TiPt (P4/mmm) by r²SCAN -> heat of formation -0.97 eV/atom
AlInBP3 (Pmn21, no. 31) by r²SCAN -> heat of formation -0.31 eV/atom
Al2Mo (Cmcm, no. 63) by SCAN+rVV10 (remark: doubtful: it includes the strain energy of another functional's geometry) -> heat of formation -0.33 eV/atom
BiY6Se5 (C2/m, no. 12) by r²SCAN -> heat of formation -1.86 eV/atom
FeMn3ScLuC4 (C2, no. 5) by SOGGA11 -> heat of formation -0.51 eV/atom
ordered In0.5Ga0.5Se0.75Te0.25 (Pm, no. 6) by vdW-DF2 -> heat of formation -0.47 eV/atom
GaAu2Sb (I-42d, no. 122) by optB86b-vdW (remark: doubtful: it includes the strain energy of another functional's geometry) -> heat of formation -0.02 eV/atom
CuCoO3 (R-3, no. 148) by GGA-PBEsol -> heat of formation -0.85 eV/atom
SnFe5 (P-3m1, no. 164) by SOGGA (remark: doubtful: it includes the strain energy of another functional's geometry) -> heat of formation 0.03 eV/atom
Cu8Fe (I4/mmm, no. 139) by GGA-PBEsol (remark: not the ground state) -> heat of formation 0.09 eV/atom
Sc3Sb2S (P-3m1) by r²SCAN -> heat of formation -1.42 eV/atom
CaCoPdGe2 (I-4m2) by r²SCAN (remark: doubtful: it includes the strain energy of another functional's geometry) -> heat of formation -0.55 eV/atom
Ga4Ca (C2/m, no. 12) by GGA-PBEsol -> heat of formation -0.40 eV/atom
ordered Sn2.5Si0.5C (Pm, no. 6) by HSE (remark: doubtful: it includes the strain energy of another functional's geometry) -> heat of formation 0.73 eV/atom
Cd2HgS2Se (Cmc21) by mBEEF -> heat of formation -0.55 eV/atom
ordered TiSi0.75Ge0.25 (P2/m, no. 10) by SCAN (remark: doubtful: it includes the strain energy of another functional's geometry) -> heat of formation -0.53 eV/atom